Computed values

Compound & Symmetry & System & Theory & Result \\
\hline
Ni4PtFe & C2/m & - & PBEsol & lattice constant a 7.954 Å; lattice constant b 3.561 Å; lattice constant c 5.086 Å; density 11.81 g/cm³; mean distance to the nearest neighbour 2.479 Å; β of the conventional cell 108.6 ° \\
C12H12N2Te2 & P-1 & - & r2SCAN+D3(BJ) & lowest optical phonon at the zone centre (negative if imaginary) 44.15 cm⁻¹ \\
alpha-Sr2VO4 & I4/mmm & - & TPSS & density of states within about 0.2 eV of the Fermi level 0.323 states/eV per atom; spin polarisation near the Fermi level 86.48 %; largest spin moment on one atom 0.856 μB \\
Al2SiO5 & Pnnm & - & r2SCAN & mean electron mass 0.46 m_e \\
ordered Cd0.75Zn0.25S0.25Se0.75 & P3m1 & under uniaxial strain of +1.5% in the [1-100] direction, other dimensions fixed & r2SCAN & calculated smallest direct gap 1.021 eV \\
C14H10P4 & P-1 & - & rVV10 & calculated smallest direct gap 2.054 eV \\
NiFe & R-3m & - & PBEsol+DMFT & largest lasting moment of a d shell in the paramagnet 1.774 μB; largest instantaneous moment of a d shell 2.362 μB; mass enhancement of the quasiparticles 3.391 \\
Ga2Ca3O6 & I4/mmm & -2% axial strain in the [100] direction & GW (G₀W₀@PBE) & calculated band gap 3.13 eV \\